Calculated properties

Within DFT (PBEsol), an As substitutional on Pd in C11b Ti2Pd (1-in-9 replacement) is found to have an energy of substitution of -0.34 eV.

A S substitutional on C (site 1 of 4) in disilicon carbide (Si2C) (Cm, no. 8) (1-in-12 replacement) was studied in DFT-LDA (remark: doubtful: it includes the strain energy of another functional's geometry), where its energy of substitution equals 0.87 eV.